Simulation summary

r2SCAN-D4//ωB97X-D3(BJ) gives the process AsF2Br(g) + e⁻ → AsF2(g) + Br⁺(g) + 2e⁻ (remark: not checked against measurements) a 0 K thermochemical threshold energy of 14.77 eV.

PBEsol on HSE06 geometries gives the complex formed by the O self-interstitial and Si substituting for Ga in InGaZnO4 (P2/m) (Ga and Zn ordered in rows, charge 0, spin 1/2, about C1 symmetry, nucleus: Zn with 5 O at 2.00 to 2.28 Å, 2.36 Å from the atom with the most spin) (remark: this charge is never the stable one; the isotropic part lacks core polarization) an a_iso(⁶⁷Zn) of -4.90 MHz and a ⁶⁷Zn dipolar hyperfine coupling T (A∥ = a_iso + 2T) of 2.24 MHz.

DD-RSH-CAM predicts that W on Hf's site in monoclinic HfO2 (P21/c) has a minimum W–O interatomic distance in charge state +2 of 1.85 angstrom, a displacement of W from the lattice site in charge state +2 of 0.04 angstrom, a minimum W–O interatomic distance in charge state +1 of 1.90 angstrom, a displacement of W from the lattice site in charge state +1 of 0.05 angstrom, a minimum W–O interatomic distance in charge state 0 of 2.01 angstrom and a displacement of W from the lattice site in charge state 0 of 0.05 angstrom.

a mean-field microkinetic model on optB88-vdW//rev-vdW-DF2 (worse than guessing on published processes) gives thermal ALD of RuAl on Al-terminated RuAl(100) from RuCp2, then Al(CH3CH(CH2)CH3)3 (doses: 10 Pa for 2 s then 100 Pa for 10 s, with 5 s purges) (remark: this model missed its lab check; the model has no sink for the precursor's carbon, so any that stays limits growth; the cycles deposit an excess of the co-reactant's metal; the co-reactant alone keeps depositing its own metal) a net per-cycle Al growth at 200 °C of 5900 atoms/nm² and a net per-cycle Ru growth at 200 °C of 0.049 atoms/nm².

LAK on r2SCAN geometries predicts that an O atom (bonded to 3 In; 3.82 Å from the defect) at an O vacancy holding two H (charge +2; as one H on metal and a hydroxyl; the missing O was bonded to 3 In and 1 Zn; nearest metals In at 1.9 Å, In at 2.3 Å, Zn at 2.6 Å, In at 2.8 Å and In at 3.4 Å) in amorphous phase of In-Ga-Zn-O with 10:1:1 cation stoichiometry (remark: such values missed their lab check; a learned potential made the glass; the sign means little, as η is near 1) has an oxygen-17 quadrupolar coupling C_Q of -4.10 MHz.

r2SCAN+rVV10 gives an α-In2Se3-type monolayer of Ga2Se3 (relaxed from a polar start, fourfold metal below and sixfold above) an in-plane lattice parameter a of 3.776 angstrom.

ωB97X-D3(BJ) gives gaseous La(OMe) (name: methoxolanthanum) an internuclear separation R(La–O) of 2.082 angstrom.

optB88-vdW//rev-vdW-DF2 predicts that H2 adsorbed on Ru(0001) precovered with 11.8 O per nm² (1.02 nm² cell) (remark: the same calculation in rev-vdW-DF2 missed its lab check on clean surfaces; a stray imaginary mode, so a lower structure may lie near) has a ΔE_ads (negative for stable adsorption) of -0.10 eV.